Computed values

[PBEsol] CaCu3B in P-6m2: bulk modulus K = 94 GPa
[r2SCAN] ordered Mg0.75Hg0.25Te in P-43m: bulk modulus K = 38 GPa